Crystal; Symmetry; System; Functional; Remark; Result
rock salt scandium monophosphide; -; external pressure of 8 GPa; GGA-PBEsol; without LO-TO splitting; highest Γ-point phonon frequency 366 cm⁻¹
orthorhombic calcium hafnium tin oxide (Ca2HfSnO6); Pmm2; -; HSE06@PBE; -; calculated band-gap energy 4.98 eV